First-principles data

Crystal & Space group & Method & Cell volume per atom [A^3/atom] \\
\hline
BaMoSb₂ & I4/mmm & GGA-PBEsol & 27.9 \\